Computed values

rhombohedral GaAl3AsSb3 (R3m, #160), (11-20) surface plane, 4.3 Å film
functional: r²SCAN+rVV10
remark: doubtful: it includes the strain energy of another functional's geometry
surface energy: 0.6 J/m2

AgIn (P-6m2), (11-20) surface, 4.9 Å film
functional: WC
remark: doubtful: it includes the strain energy of another functional's geometry
surface energy: 0.8 J/m2

AlGa3As4 (Cm), (010) surface, 9.9 Å film
functional: PBEsol
remark: doubtful: it includes the strain energy of another functional's geometry
surface energy: 0.7 J/m2

hexagonal Laves phase Be2V, (10-10) surface plane, 11.3 Å film
functional: PBEsol
surface energy: 3.0 J/m2

trigonal Au2Ag (P-3m1, #164), (0001) surface plane, 7.0 Å film
functional: PBEsol
surface energy: 0.9 J/m2

orthorhombic FeNiB2 (Pmc21, #26), (010) surface plane, 3.9 Å film
functional: PBEsol
remark: doubtful
surface energy: 3.1 J/m2

WP (P-6m2), (11-20) surface, 6.4 Å film
functional: PBEsol
surface energy: 2.6 J/m2

monoclinic Ga3PAsSb (Cm, #8), (010) surface plane, 4.1 Å film
functional: PBE+D3(BJ)
remark: doubtful: it includes the strain energy of another functional's geometry
surface energy: 0.6 J/m2

epsilon-FeSi-type nickel monosilicide, (001) surface plane, 6.7 Å film
functional: PBEsol
surface energy: 1.1 J/m2

NiCuAl2 (P4/mmm), (110) surface, 8.2 Å film
functional: MACE-MPA-0 (machine-learned potential)
surface energy: 1.2 J/m2

orthorhombic ScTaFe (Fmmm, #69), (110) surface plane, 6.8 Å film
functional: PBE
remark: doubtful: it includes the strain energy of another functional's geometry
surface energy: 2.2 J/m2

AlCu (P4/mmm), (110) surface, 9.8 Å film
functional: PET-OMAD-S (machine-learned potential)
surface energy: 1.3 J/m2

AgCuAl (P3m1), (11-20) surface, 4.2 Å film
functional: EAM (force field)
surface energy: 1.3 J/m2

monoclinic Ba2LaNbO6 (C2/m, #12), (010) surface plane, 12.1 Å film
functional: PBEsol
surface energy: 1.0 J/m2

β-cobalt aluminide, (110) surface plane, 10.0 Å film
functional: revPBE
remark: doubtful: it includes the strain energy of another functional's geometry
surface energy: 2.0 J/m2

trigonal CoCu3Sn4 (P-3m1, #164), (10-10) surface plane, 7.0 Å film
functional: SevenNet-l3i5 (machine-learned potential)
surface energy: 0.7 J/m2